First-principles data

1. C4H8ClNO2S in P21/c: r²SCAN+rVV10 formation energy per atom -0.43 eV/atom
2. CaNb2Al4 in I4/mmm: r2SCAN meta-GGA formation energy per atom -0.32 eV/atom